DFT results

When tellurium-doped Si<sub>3</sub>Ge (P-4m2) with [Te_Ge] = 1.5×10²¹ cm⁻³ (12.5% of that sublattice) (ordered alloy phase, periodic dopants in the neutral charge state, undoped r2SCAN lattice vectors, spin-orbit effects omitted) is calculated with HSE06 on r²SCAN geometries (remark: this method missed its lab check; the Fermi level is uncertain; the sampled k-points may miss some valleys), the Fermi energy referenced to the VBM is 1.352 eV.

We ran LAK on r²SCAN geometries on InP (F-43m) with S on 6.25% of the P sites (1.2×10²¹ cm⁻³) (periodic array of neutral dopants, at the undoped r2SCAN+rVV10 lattice, no spin-orbit coupling) (remark: the same calculation in HSE06 missed its lab check; the band is ill-defined at some k-points; the sampled k-points may miss some valleys) and found that its Fermi energy referenced to the VBM is 2.409 eV, its increase in the optical gap ΔE<sub>g</sub>,opt is 0.908 eV, its electron conductivity effective mass is 0.337 m₀ and its bare free-carrier plasmon energy is 2.24 eV.